Calculated properties

## α-GaN, phosphorus at the nitrogen position complexed with a nitrogen vacancy (PN–VN), in the q = +1 charge state
r2SCAN meta-GGA results
remark: such values missed their lab check
initial-state N 1s binding-energy shift from the perfect crystal (mean over 2 atoms 2.8 Å from the defect's centre): 0.36 eV
initial-state N 1s binding-energy shift from the perfect crystal (one atom 3.5 Å from the defect's centre, the lower in value of 2 sorts there): 0.62 eV
initial-state N 1s binding-energy shift from the perfect crystal (one atom 3.5 Å from the defect's centre, the higher in value of 2 sorts there): 0.69 eV
initial-state N 1s binding-energy shift from the perfect crystal (one atom 4.2 Å from the defect's centre, the lower in value of 2 sorts there): 0.39 eV
initial-state N 1s binding-energy shift from the perfect crystal (mean over 2 atoms 4.2 Å from the defect's centre, the higher in value of 2 sorts there): 0.59 eV
initial-state N 1s binding-energy shift from the perfect crystal (one atom 4.7 Å from the defect's centre): 0.48 eV

## beta-Si₃N₄, carbon at the silicon position complexed with oxygen at an interstitial site (C_Si–Oᵢ), in the q = -2 charge state
r2SCAN meta-GGA results
remark: such values missed their lab check
initial-state N 1s binding-energy shift from the perfect crystal (one atom 1.5 Å from the defect's centre, the lower in value of 2 sorts there): -0.26 eV
initial-state N 1s binding-energy shift from the perfect crystal (one atom 1.5 Å from the defect's centre, the higher in value of 2 sorts there): -0.03 eV
initial-state N 1s binding-energy shift from the perfect crystal (one atom 2.2 Å from the defect's centre): -3.29 eV
initial-state Si 2p binding-energy shift from the perfect crystal (one atom 2.7 Å from the defect's centre, the lower in value of 2 sorts there): -0.64 eV
initial-state Si 2p binding-energy shift from the perfect crystal (one atom 2.7 Å from the defect's centre, the higher in value of 2 sorts there): -0.58 eV
initial-state Si 2p binding-energy shift from the perfect crystal (one atom 2.8 Å from the defect's centre): -0.80 eV

## wurtzite AlN (P63mc), interstitial N, charge -1
r2SCAN meta-GGA results
remark: such values missed their lab check
initial-state N 1s binding-energy shift from the perfect crystal (one atom 0.0 Å from the defect's centre): -0.58 eV
initial-state N 1s binding-energy shift from the perfect crystal (one atom 1.5 Å from the defect's centre): -0.64 eV
initial-state N 1s binding-energy shift from the perfect crystal (one atom 2.4 Å from the defect's centre): -0.92 eV
initial-state N 1s binding-energy shift from the perfect crystal (mean over 2 atoms 2.7 Å from the defect's centre): -0.88 eV
initial-state N 1s binding-energy shift from the perfect crystal (mean over 2 atoms 3.0 Å from the defect's centre): -0.40 eV
initial-state N 1s binding-energy shift from the perfect crystal (mean over 2 atoms 3.2 Å from the defect's centre): -0.35 eV